| crystal | symmetry | functional | result |
|---|---|---|---|
| LaAgGa | Imm2 | r2SCAN | states at the Fermi level per eV per atom of its element (La 5d) 0.77; states at the Fermi level per eV per atom of its element (La 4f) 0.067; states at the Fermi level per eV per atom of its element (Ag 4d) 0.036; states at the Fermi level per eV per atom of its element (Ga 4s) 0.016; states at the Fermi level per eV per atom of its element (Ga 4p) 0.25 |
| TiNbMnFe | F4̄3m | r2SCAN | mean Bader basin volume (Ti) 9.5 Å³; mean Bader basin volume (Nb) 14.2 Å³; mean Bader basin volume (Mn) 14.7 Å³; mean Bader basin volume (Fe) 15.5 Å³ |
| Y₂RuIn₈ | P4/mmm | r2SCAN | states at the Fermi level 0.34 per eV per atom |
| Co₃Ni₄ | I4/mmm | r2SCAN | elastic constant (C11) 414 GPa; elastic constant (C12) 82.4 GPa; elastic constant (C13) 173 GPa; elastic constant (C33) 313 GPa; elastic constant (C44) 149 GPa; elastic constant (C66) 46.1 GPa |
| Ge3F8 | P21/c | GW (G0W0@r2SCAN) | calculated band gap 7.82 eV |
| PbAl2S4 | Cccm | r2SCAN | electron effective mass 0.72 m_e |
| SrV₂O₆ | C2/m | HSE06 | calculated least direct gap 4.16 eV; calculated band gap with spin-orbit coupling 4.00 eV |
| BaEuH₂I₂ | P4mm | r2SCAN+rVV10 | sizes of spin moments (with spin-orbit coupling, Eu) 6.76 μB |